Calculated properties

## Mg2Cd4ZnHgTe8 in Imm2
DFT-LDA results
remark: doubtful: it includes the strain energy of another functional's geometry
excess enthalpy over a mechanical mixture of Amm2 MgCd2ZnTe4 and Amm2 MgCd2HgTe4: 0.284 meV atom⁻¹